## ScAlTeO6 [P-31c], holes
HSE06 + SOC results
maximum S²σ/τ at room temperature: 27 ×10¹⁰ W/(m K² s)
maximum S²σ/τ at 600 K: 41 ×10¹⁰ W/(m K² s)
maximum S²σ/τ at 900 K: 44 ×10¹⁰ W/(m K² s)